Simulation summary

tetragonal La2Ni3IrSn4 (No. 99); r²SCAN; ρ: 8.94 g/cm3; formation energy with respect to competing phases: 17 meV/atom; cohesive energy Ec: 4.79 eV atom⁻¹; N(EF): 0.60 per eV per atom
rhombohedral C3A (No. 148); r²SCAN; ρ: 2.98 g/cm3; formation energy with respect to competing phases: 74 meV/atom; cohesive energy Ec: 5.99 eV atom⁻¹; vs observed: Ca3Al2O6 (cubic, Pa-3): density = 3 g/cm³ (theoretical)
hexagonal Nb3Se4 (No. 176); r²SCAN; ρ: 6.41 g/cm3; formation energy with respect to competing phases: -48 meV/atom; cohesive energy Ec: 5.23 eV atom⁻¹; N(EF): 0.46 per eV per atom
triclinic NiV2Te2O10 (No. 2); r2SCAN+U; ρ: 5.35 g/cm3; formation energy with respect to competing phases: -9 meV/atom